First-principles data

According to DFT (r2SCAN), Sc₆BSe₅ (space group C2/m, no. 12) has an average Bader charge of Sc of 1.62 e, an average Bader charge of B of -2.43 e and an average Bader charge of Se of -1.45 e.
According to DFT (r2SCAN), Sc₂Fe₂CP₂ (space group C2/m, no. 12) has an average Bader charge of Sc of 1.63 e, an average Bader charge of Fe of 0.22 e, an average Bader charge of C of -1.47 e and an average Bader charge of P of -1.12 e.